First-principles data

monoclinic Pd2TeSe3 in P21 ([001] axis strained uniaxially by +1%) was studied in r²SCAN, where its density of states within about 0.4 eV of the Fermi energy equals 0.551 states/eV per atom.
monoclinic CoIr3Si4 in Pm was studied in MACE-MPA-0 (machine-learned potential) (remark: without LO-TO splitting), where its highest optical phonon frequency at Γ equals 448 cm-1.
MoFeNi2P2 in Amm2 (-1% biaxial strain in the (001) plane) was studied in GGA-PBEsol, where its density of states within about 0.4 eV of the Fermi energy equals 0.663 states/eV per atom, its spin polarization P close to the Fermi level equals -29.97 %, its highest spin magnetic moment among all atomic sites equals 1.695 Bohr magnetons, its strain-induced change in total energy equals 2.621 meV atom⁻¹ and its mean in-plane stress (negative in compression) equals -3.547 GPa.
Within PET-MAD-S 1.6 (machine-learned potential), monoclinic In4Sb3I3 in P2/m is found to have an average volume per atom of 34.8 Å^3/atom.